Simulation summary

Q: What does r2SCAN+rVV10 give for the reaction O-H* + MoF6 → O-MoF5* + HF on SiOCH, modeled as methylated amorphous SiO2 with 2.8 Si-CH3 and 1.4 OH per nm² (1.45 nm² cell) (remark: this method missed its lab check on barriers; one patch of a glass that a learned potential made; the slab may have a lower form)?
A: The activation barrier (from the adsorbed state) is 0.80 eV and the transition-state energy (relative to the separated reactants) is 0.27 eV.

Task: estimate the PBE0-D3(BJ)//ωB97X-D3(BJ) result for the gas-phase dissociative ionization e⁻ + RuCpH → RuCp⁺ + H + 2 e⁻ (remark: not checked against measurements).
Answer: thermochemical threshold energy at 0 K 8.81 eV